Simulation summary

Crystal & Symmetry & Method & T_c (aniso. Eliashberg) [K] & observed \\
\hline
Y4Sn3Si & Amm2, No. 38 & anisotropic Eliashberg theory in PBEsol & 0.0 & - \\
L21 ScAu2In & - & anisotropic Eliashberg theory in PBEsol & 1.3 & ScAu2In (CsCl type, Pm-3m): superconducting temperature 3.02 K \\
MoTc2Al & Fm-3m, No. 225 & anisotropic Eliashberg theory in PBEsol & 2.3 & - \\
LaIrGa & I41md & anisotropic Eliashberg theory in PBEsol & 3.2 & - \\
La2SI & R-3m, No. 166 & anisotropic Eliashberg theory in PBEsol & 1.0 & - \\
RaRu2Sb2 & I4/mmm, No. 139 & anisotropic Eliashberg theory in PBEsol & 0.0 & - \\
Ti2HgC & P6_3/mmc, No. 194 & anisotropic Eliashberg theory in PBEsol & 0.0 & - \\
LiRhBeAl & F-43m, No. 216 & anisotropic Eliashberg theory in PBEsol & 1.4 & - \\
HfTiN2 & I41/amd & anisotropic Eliashberg theory in PBEsol & 12.0 & - \\
NaAlGe & P4/nmm, No. 129 & anisotropic Eliashberg theory in PBEsol & 0.3 & - \\
LaRh3B2 & P6/mmm, No. 191 & anisotropic Eliashberg theory in PBEsol & 6.2 & superconducting temperature 2.82 K (CaCu5 type) \\
Li2GeSi & P4/mmm & anisotropic Eliashberg theory in PBEsol & 4.1 & - \\
B2 ScPt & Pm-3m & anisotropic Eliashberg theory in PBEsol & 3.1 & - \\
BaPtGe2 & Cmcm, No. 63 & anisotropic Eliashberg theory in PBEsol & 2.2 & - \\
RaMg & Pm-3m & anisotropic Eliashberg theory in PBEsol & 0.0 & - \\
InBi & P4/nmm & anisotropic Eliashberg theory in PBEsol & 0.1 & - \\